DFT-HSE06 gives vanadium (V, which isn't a vacancy) on Si's site next to a vacancy of C in 4H-SiC in P63mc (on the hexagonal site of C and the hexagonal site of Si, net spin 2 μB at charge +1 and 1 μB at charge 0) (remark: the spin is unsure) a mass-weighted displacement ΔQ between the charge states (+1/0) of 1.52 amu^½ Å and a largest displacement of an atom between the charge states (+1/0) of 0.12 Å.
DD-r2SCAN gives boron replacing silicon (BSi) in hafnon (HfSiO4) (net spin 2 μB at charge +1 and 1 μB at charge 0) (remark: the same atoms are lower as another defect) a mass-weighted displacement ΔQ between the charge states (+1/0) of 3.42 amu^½ Å and a largest displacement of an atom between the charge states (+1/0) of 0.39 Å.
DD-r2SCAN gives a silicon–hydrogen defect pair (Si_{Ga}–H_{i}) in hexagonal GaN (net spin 1 μB at charge +1 and 0 μB at charge 0) (remark: one charge is never the lowest (negative U); the pair isn't bound at some charges) a mass-weighted displacement ΔQ between the charge states (+1/0) of 1.92 amu^½ Å and a largest displacement of an atom between the charge states (+1/0) of 0.28 Å.
DD-r2SCAN predicts that magnesium replacing titanium (MgTi) in anatase (TiO2) (net spin 1 μB at charge +1 and 0 μB at charge 0) (remark: the same atoms are lower as another defect) has a mass-weighted displacement ΔQ between the charge states (+1/0) of 2.60 amu^½ Å and a largest displacement of an atom between the charge states (+1/0) of 0.21 Å.
DFT-HSE06 gives oxygen vacancy near the a-HfO2/a-Al2O3 interface (5.5 Å into the amorphous HfO2 from interface 1, at a site bonded to 3 Hf) (remark: one site in one model; not converged with the cell's size; a lower structure may be missing; this method missed its lab check; includes rebonding) a mass-weighted displacement ΔQ between the charge states (+2/0) of 28.6 amu^½ Å.
DFT-HSE06 predicts that an yttrium–vacancy defect pair (YHf–VO) in monoclinic HfO2 (on the O site with 3 Hf neighbours at a mean 2.08 Å, net spin 1 μB at charge 0 and 0 μB at charge -1) has a mass-weighted displacement ΔQ between the charge states (0/-1) of 2.70 amu^½ Å and a largest displacement of an atom between the charge states (0/-1) of 0.13 Å.
DFT-HSE06 predicts that interstitial hydrogen near the interface of amorphous SiO2 on (-201) β-Ga2O3 (5.9 Å into the amorphous SiO2 from interface 2, bonded to 1 O at charge +1, bonded to 1 Si at charge -1) (remark: one site in one model; includes a wider rearrangement of the stack; not converged with the cell's size; its depth differs with its charge; this method missed its lab check; includes rebonding) has a mass-weighted displacement ΔQ between the charge states (+1/-1) of 19.7 amu^½ Å.
HISS gives niobium replacing gallium (NbGa) in beta-Ga2O3 in C2/m (on the Ga site with 6 O neighbours at a mean 2.00 Å, net spin 0 μB at charge +2 and 1 μB at charge +1) a mass-weighted displacement ΔQ between the charge states (+2/+1) of 1.89 amu^½ Å and a largest displacement of an atom between the charge states (+2/+1) of 0.12 Å.